Computed values

cubic Mg$_{3}$Sr$_{3}$Sb$_{4}$ (space group I$\bar{4}$3d, no. 220) was studied in r²SCAN, where its net moment equals 0.00 μB/atom.
Hf2Ta6C7 (space group P4332) was studied in r²SCAN, where its bulk modulus equals 261 GPa.
orthorhombic GaCoY (space group Pnma, no. 62) was studied in r²SCAN, where its net moment equals 0.00 μB/atom.
Within r²SCAN, cubic FeHfSb (space group F$\bar{4}$3m, no. 216) is found to have a volume of 19.1 Å³/atom.
Within r²SCAN, tetragonal Na$_{4}$Li$_{2}$O$_{10}$S$_{2}$ (space group I4/mmm, no. 139) is found to have a bulk modulus of 53 GPa.
Within r²SCAN, tetragonal Au$_{2}$Zr$_{4}$C$_{3}$ (space group P4/mmm, no. 123) is found to have a density of 9.53 g/cm³, an energy above competing phases of 164 meV/atom, a cohesive energy of 6.54 eV/atom and a states at Fermi level of 0.30 per eV per atom.
monoclinic InZnBiOF$_{6}$ (space group P2$_{1}$/c, no. 14) was studied in r²SCAN+rVV10, where its net moment equals 0.00 μB/atom.
tetragonal AgBO$_{2}$ (space group I$\bar{4}$2d, no. 122) was studied in HSE06+D3, where its volume equals 9.0 Å³/atom.